When β-Al1.25In0.25Ga0.5O3/β-Al0.75Ga1.25O3 on β-Ga2O3(−201) is calculated with a dielectric-dependent hybrid with spin–orbit coupling, the conduction band offset ΔE$_{c}$ (positive if lower in the first layer) is -0.205 eV, the computed E$_{g}$(first layer) is 5.958 eV and the computed E$_{g}$(second layer) is 5.731 eV.
We ran r²SCAN+rVV10 with HSE06 band edges on CdS(10$\bar{1}$0) [P6$_{3}$mc] covered by W(110) [Im$\bar{3}$m] (remark: this method failed a lab check: a barrier's change between two metals on one substrate) and found that its n-type barrier height is 0.02 eV and its p-type barrier height is 2.18 eV.
When the junction between GaAs and GaAs$_{0.375}$P$_{0.3125}$Sb$_{0.3125}$ (substrate: GaAs(001)) is calculated with HSE06 with spin–orbit coupling, the conduction band offset ΔE$_{c}$ (positive if lower in the first layer) is 0.252 eV, the valence band offset ΔE$_{v}$ (positive if lower in the second layer) is -0.295 eV, the computed E$_{g}$(first layer) is 1.304 eV and the computed E$_{g}$(second layer) is 1.262 eV.
When LuN(100) [Fm$\bar{3}$m] covered by Ag(100) [Fm$\bar{3}$m] is calculated with r²SCAN+rVV10, the shortest interatomic distance across the interface is 2.48 Å and the interface dipole barrier is 1.47 eV.
When GdNbO$_{4}$(010) [C2/c] covered by Ta$_{2}$O$_{5}$(111) [C2/c] is calculated with r²SCAN+rVV10, the work of separation per unit area is 1.17 J/m2, the shortest interatomic distance across the interface is 2.04 Å and the interface dipole barrier is 0.83 eV.
We ran r²SCAN+rVV10 with HSE06 band edges on PbTe(110) [Fm$\bar{3}$m]/BeO(11$\bar{2}$0) [P6$_{3}$mc] and found that its valence band offset ΔE$_{v}$ (positive if lower in the substrate) is 3.79 eV.
We ran hybrid DFT (HSE06) on Al substituting for Si at the NiSi(101)/Si(111) interface (sheet concentration of 1.95×10¹⁴ atoms/cm²) (remark: an idealized interface; the same calculation in r2SCAN failed its lab check) and found that its ΔE$_{seg}$ (bulk Si → interface) is -1.72 eV, its E$_{seg}$ (relative to bulk NiSi) is -0.29 eV, its solute partitioning energy from silicon into NiSi is -1.42 eV and its Δφ$_{Bn}$, doped minus clean interface is 0.03 eV.
We ran r²SCAN+rVV10 on Fm-3m CaF2(110) on Im-3m W(110) (remark: this method missed its lab check) and found that its bulk-crystal DC dielectric constant of the film material in the thickness direction is 7.05 and its bulk electronic dielectric constant of the film material normal to the interface is 2.20.
When a crystalline HfMoC$_{2}$/a-HfSiO$_{4}$ gate stack, with 7 interfacial O atoms per nm² is calculated with DFT (r2SCAN) (remark: a learned potential made the glass), the electrode work function (WF) after interface cleavage is 5.192 eV.
We ran r²SCAN+rVV10 on a Mg(0001) coating on Na$_{2}$O(111) (antifluorite type) (remark: this method failed its lab check) and found that its interface separation energy is 0.29 J/m2, its work of adhesion (capped at twice the metal surface energy) is 0.29 J/m2 and its wetting angle is 125 °.
When Fm-3m Mg2Sn(110) on C2/c ZrMo2O8(001) is calculated with r²SCAN+rVV10, the work of separation per unit area is 1.72 J/m2, the shortest interatomic distance across the interface is 1.89 Å and the interface dipole barrier is -1.29 eV.
We ran r²SCAN+rVV10 with HSE06 band edges on P42/mnm MgF2(110) on P-4m2 AlInAs2(100) [zincblende (110)] and found that its valence band offset ΔE$_{v}$ (positive if lower in the substrate) is -5.91 eV and its conduction band offset ΔE$_{c}$ (positive if lower in the substrate) is 2.32 eV.
We ran r²SCAN+rVV10 on GeO$_{2}$(101) [P4$_{2}$/mnm] covered by LaVO$_{4}$(011) [P2$_{1}$/c] and found that its work of separation per unit area is 1.05 J/m2, its shortest interatomic distance across the interface is 1.84 Å and its interface dipole barrier is -0.90 eV.
We ran r²SCAN+rVV10 with HSE06 band edges on SnSe$_{2}$(0001) [P$\bar{3}$m1]/AlAs(111)A [F$\bar{4}$3m] and found that its valence band offset ΔE$_{v}$ (positive if lower in the substrate) is -0.10 eV and its conduction band offset ΔE$_{c}$ (positive if lower in the substrate) is -0.81 eV.
We ran r²SCAN+rVV10 on Mo$_{3}$Si(110) [Pm$\bar{3}$n] covered by NbN(10$\bar{1}$1) [P$\bar{6}$m2] and found that its work of separation per unit area is 5.03 J/m2, its shortest interatomic distance across the interface is 2.06 Å and its contact potential difference is 0.11 eV.
We ran DFT (r2SCAN) on Sc5Pb3 on GaN(0001) and found that its interfacial energy is 0.87 J/m2.